Calculated properties

| formula | space group | experiment | functional | remark | highest mode slope [cm-1/GPa] | highest mode Gruneisen parameter | least Gruneisen parameter of modes from 50 cm-1 | bulk modulus [GPa] |
|---|---|---|---|---|---|---|---|---|
| TiW₃ | P4/mmm, No. 123 | - | r²SCAN | - | 1.9 | 1.60 | 1.2 | 259 |
| Sr₂Rh₅B₄ | Fmmm, No. 69 | - | r²SCAN | - | 6.4 | 1.53 | 0.8 | 159 |
| La₂Rh₂In | P4/mbm, No. 127 | - | r²SCAN | - | 2.2 | 1.30 | 1.0 | 85 |
| alpha-TeO₂ | P4₁2₁2, No. 92 | bulk modulus = 44.4 GPa (tetragonal) | r²SCAN | - | -0.6 | -0.03 | -0.11 | 40 |
| ZrRh₃B | Pm3̄m, No. 221 | - | r²SCAN | - | 5.1 | 2.17 | 2.17 | 235 |
| Gd₃ScO₆ | Cmc2₁, No. 36 | - | r²SCAN | - | 3.6 | 0.80 | 0.6 | 141 |
| pyrochlore Y₂Mn₂O₇ | - | - | r2SCAN+U | - | 6.0 | 1.77 | 0.41 | 205 |
| hexagonal Mn₂P | - | - | r²SCAN | In frozen waves, with the same functional and other k-points, the mode nearest to the one at 317 cm⁻¹ lies at 330, so that frequency is doubtful | 6.1 | 1.51 | 0.25 | 105 |
| rock-salt NdTe | - | - | r2SCAN+rVV10 | - | 4.6 | 2.00 | 2.0 | 65 |
| NbNiB | Cmcm | - | r²SCAN | - | 4.6 | 1.47 | 1.21 | 253 |
| melilite-type Ba₂ZnGe₂OS₆ | - | - | r²SCAN | - | 4.0 | 0.27 | 0.27 | 46 |
| Ba₃Al₂Si₂ | Immm, No. 71 | - | r²SCAN | - | 9.3 | 0.94 | 0.3 | 37 |
| HfFeGe | P6̄2m, No. 189 | - | r²SCAN | - | 3.1 | 1.71 | 1.2 | 145 |
| Mn3WO6 | R-3 | - | r2SCAN+U | - | 2.6 | 0.44 | 0.32 | 136 |
| ordered MgTe₀.₅S₀.₅ | I4̄2d, No. 122 | - | r2SCAN+rVV10 | - | 13.7 | 1.99 | -1.5 | 49 |
| Zr₃GaO | Cmcm, No. 63 | - | r²SCAN | - | 5.8 | 1.99 | 0.8 | 152 |
| TaMnP | Pnma, No. 62 | - | r²SCAN | - | 3.0 | 1.46 | 1.15 | 199 |
| La₂Ni₂Zn | Immm, No. 71 | - | r²SCAN | - | 4.6 | 1.90 | 0.0 | 74 |
| Bi₂(SO₄)₃ | C2/c, No. 15 | - | r²SCAN | - | 4.8 | 0.15 | -0.37 | 38 |
| ScPt₂Si | Cmcm, No. 63 | - | r²SCAN | - | 3.4 | 1.57 | 1.45 | 187 |
| Sc₆Al₂N | Fm3̄m, No. 225 | - | r²SCAN | - | 7.8 | 1.34 | 0.49 | 83 |
| Ti₃O₅ | C2/m, No. 12 | - | r2SCAN+U | - | 1.2 | 0.23 | -0.29 | 144 |
| Ag₂NiCr₃Se₈ | R3̄m, No. 166 | - | r²SCAN | - | 5.6 | 1.45 | -0.2 | 74 |
| CaNiP₂O₇ | P1̄, No. 2 | - | r2SCAN+U | - | 5.8 | 0.44 | -0.4 | 89 |